RuO4 in No. 15, -1.5% uniaxial strain along [100] by r²SCAN+D3(BJ) → distance from Ru to its farthest first-shell neighbor 1.689 angstrom, average Poisson strain 0.343 %